First-principles data

According to PBEsol, zinc-blende Si₀.₅Ge₀.₅ in F4̄3m, #216 (remark: doubtful) has an energy of mixing from Ge and Si in the Fd-3m structure of 25.28 meV/atom.
According to LDA, ordered Si₀.₇₅Ge₀.₂₅ in P4̄m2, #115 has an energy of mixing from Ge and Si in the Fd-3m structure of 11.73 meV/atom.